Computed values

the thermal ALD cycle W(CO)₆ → purge → SiH₃Cl → purge for WSi₂ on Si-terminated WSi₂(112) of the tetragonal phase (doses: 10 Pa for 2 s then 100 Pa for 10 s, with 5 s purges) was studied in a mean-field microkinetic model on optB88-vdW//rev-vdW-DF2 (worse than guessing on published processes) (remark: this model missed its lab check; growth from the precursor alone may be false; the model has no sink for the precursor's carbon, so any that stays limits growth; some by-products' volatility is assumed; saturation is unsure, as dense layers rebuild the surface; unlimited, CVD-like growth from an endless supply of gas, off the film's composition; not yet steady), where its net per-cycle W growth at 400 °C equals 17 atoms/nm².
Within a mean-field microkinetic model on r2SCAN+rVV10//rev-vdW-DF2 (worse than guessing on published processes), the W((CH₃)₃CN)2(N(CH₃)₂)2/purge/HCHO/purge sequence for thermal ALD of W on W(110) (doses: 10 Pa for 2 s then 100 Pa for 10 s, with 5 s purges) (remark: this model missed its lab check; the model has no sink for the precursor's carbon, so any that stays limits growth; saturation is unsure, as dense layers rebuild the surface; no growth of W, with solid C favoured; that may be false, as this functional puts deposition too far uphill) is found to have a net per-cycle W growth at 100 °C of 0.00 atoms/nm² and a net per-cycle W growth at 200 °C of 0.00 atoms/nm².